Calculated properties

rev-vdW-DF2 predicts that the reaction Ti(CH3)2Cp2(g) + 2 SiCl4(g) + 8 H2(g) → TiSi2(s) + 6 C2H4(g) + 8 HCl(g) (remark: this method missed its lab check, putting depositions too far uphill) has an E_elec(products) − E_elec(reactants) of 6.91 eV, a thermodynamic driving force as ΔG of reaction at 200 °C, each gas at 1 bar of 4.30 eV, a thermodynamic driving force as ΔG of reaction at 300 °C, each gas at 1 bar of 3.66 eV and a thermodynamic driving force as ΔG of reaction at 400 °C, each gas at 1 bar of 3.05 eV.